Calculated properties

formula, symmetry, case, method, remark, result
ScTiIrCo, "F-43m, cubic", "Nb-on-Ti substitution, 1 out of 8", GGA-PBEsol, -, density of states within about 0.4 eV of the Fermi level 0.717 states/eV per atom; spin polarisation near the Fermi level 15.74 %; net spin moment of the cell 8.217 μB; largest spin moment on one atom 1.075 μB
HfNbRh6, P-6m2, "Ru substituting for Rh (site 2 of 2), 1 in 18", r²SCAN, -, substitution energy 0.66 eV
Ta4W3Mo4, C2/m, "(110) surface, 8.9 Å film", r²SCAN, -, density of states within about 0.2 eV of the Fermi level 0.748 states/eV per atom
CoNi2Zn, I4/mmm, -, HSE12, -, calculated band gap 0.00 eV
CaCuBi, "F-43m, cubic", "(110) surface plane, thickness t = 9.3 Å", r²SCAN, doubtful: the gap is so narrow that the bands may be crossed or inverted, calculated smallest direct gap 0.106 eV
Hf2ZrTi3N6, "P3m1, trigonal", "Ta-on-Hf substitution (site 2 of 2), 1 out of 8", r²SCAN, -, lattice constant a 3.045 Å; lattice constant c 15.86 Å; mean distance from the doped site to its 6 nearest neighbours 2.195 Å; change in volume per atom -0.480 %
Ti4AlSiC2, P-6m2, "(11-20) surface, 4.5 Å film", r²SCAN, -, mean distance to the nearest neighbour 2.176 Å; distance between the film's outermost nuclei 2.941 Å; shortest distance between two atoms 1.993 Å
Ba5LaO6, "C2/m, monoclinic", "neutral missing Ba atom (site 3 of 3), periodic cell with 36 atoms", r²SCAN, -, mean outward shift of the defect site's first shell of neighbours 0.252 Å; largest shift of a host atom 0.292 Å
Mg2HgZnS4, I-42m, "(100) surface, 5.7 Å film", HISS+SOC, -, calculated smallest direct gap 3.428 eV
Heusler ZrCu2In, -, "(110) surface plane, thickness t = 4.5 Å", r²SCAN, -, density of states within about 0.2 eV of the Fermi level 0.692 states/eV per atom
Pt5Ge, "C2/m, monoclinic", "(110) surface plane, thickness t = 4.5 Å", r²SCAN, -, density of states within about 0.2 eV of the Fermi level 1.095 states/eV per atom
YSc2Pd3, "P4/mmm, tetragonal", "(110) surface plane, thickness t = 4.7 Å", HSE, doubtful: it includes the strain energy of another functional's geometry, surface energy 1.10 J/m2
SrPd2Al, "R-3m, rhombohedral", -, r²SCAN, -, calculated band gap 0.00 eV
BaSr4Au2O8, I4/mmm, -, HSE, -, volume 15.6 Å³/atom
TiCrMnAl, "F-43m, cubic", "(110) surface plane, thickness t = 6.3 Å", rMS-RPBEl, doubtful, calculated band gap 0.00 eV
Ca3Ag8Ga, "Cm, monoclinic", "neutral missing Ca atom (next to 12 Ag, 3 Ca and 1 Ga), 36-atom simulation cell, with respect to the elemental phases", DFT-LDA, doubtful: it includes the strain energy of another functional's geometry, formation energy 2.01 eV